First-principles data

Compound, Space group, Case, Method, Remark, Result
3C-SiC, F-43m, "substitutional scandium impurity at the carbon site, charge +3, Sc relaxed off the site, like an interstitial beside a vacancy, no free-carrier scattering", PBEsol (partly with r²SCAN force constants) + T-matrix and Boltzmann transport, "the same calculation in r2SCAN missed its lab check on dopants that give free carriers; the defect's scattering is probably a little low; from a small supercell, whose images affect the defect strongly", "k_L (300 K, defect conc. 1e17 cm⁻³) 480 W/(m K); phononic thermal conductivity at 300 K with 1 × 10¹⁸ defects per cubic centimeter 459 W/(m K); lattice thermal conductivity at 300 K for a defect concentration of 1 × 10¹⁹ cm⁻³ 345 W/(m K); lattice thermal conductivity at 300 K for a defect concentration of 1 × 10²⁰ cm⁻³ 146 W/(m K)"
cubic diamond (C), -, "substitutional hafnium impurity, neutral", HSE06 (partly with r²SCAN force constants) + T-matrix and Boltzmann transport, "the same calculation in r2SCAN missed its lab check; rough, as it's largely extrapolated to long waves; from a small supercell, whose images affect the defect strongly", lattice thermal conductivity at 300 K for a defect concentration of 1 × 10²¹ cm⁻³ 77.8 W/(m K)
sapphire (Al2O3), -, "substitutional barium impurity at the aluminum site, charge -1, Ba relaxed off the site, no free-carrier scattering, 1e20 defects/cm³, averaged over directions", HSE06 (partly with r²SCAN force constants) + T-matrix and Boltzmann transport, the same calculation in r2SCAN missed its lab check on dopants that give free carriers; the defect's scattering is probably a little low, "κ_L (300 K, defect IFC perturbation only) 30.3 W/(m K)"
2H-AlN, -, "substitutional bromine impurity at the nitrogen site, charge +2, no free-carrier scattering, 1e20 defects/cm³", PBEsol (partly with r²SCAN force constants) + T-matrix and Boltzmann transport, the same calculation in r2SCAN missed its lab check on dopants that give free carriers; the defect's scattering is probably a little low, in-plane (⊥ c) lattice thermal conductivity at 300 K 112 W/(m K); c-axis lattice thermal conductivity κ_L at 300 K 111 W/(m K)
GaInZnO4, R3m, "interstitial hydrogen, ordered model, charge +1, no free-carrier scattering, averaged over directions", r²SCAN + T-matrix and Boltzmann transport, "this method missed its lab check on dopants that give free carriers; the defect's scattering is probably a little low; the real, disordered material conducts heat much less well; rough, as an atom is too loosely held to be harmonic", "k_L (300 K, defect conc. 1e17 cm⁻³) 24.8 W/(m K); phononic thermal conductivity at 300 K with 1 × 10¹⁸ defects per cubic centimeter 24.6 W/(m K); lattice thermal conductivity at 300 K for a defect concentration of 1 × 10¹⁹ cm⁻³ 23.6 W/(m K); lattice thermal conductivity at 300 K for a defect concentration of 1 × 10²⁰ cm⁻³ 18.8 W/(m K); lattice thermal conductivity at 300 K for a defect concentration of 1 × 10²¹ cm⁻³ 10.3 W/(m K)"
c-Si, -, "interstitial tungsten, neutral", PBEsol (partly with r²SCAN force constants) + T-matrix and Boltzmann transport, "the same calculation in r2SCAN missed its lab check; from a small supercell, whose images affect the defect strongly", "k_L (300 K, defect conc. 1e17 cm⁻³) 130 W/(m K); phononic thermal conductivity at 300 K with 1 × 10¹⁸ defects per cubic centimeter 123 W/(m K); lattice thermal conductivity at 300 K for a defect concentration of 1 × 10¹⁹ cm⁻³ 90.1 W/(m K); lattice thermal conductivity at 300 K for a defect concentration of 1 × 10²⁰ cm⁻³ 40.1 W/(m K)"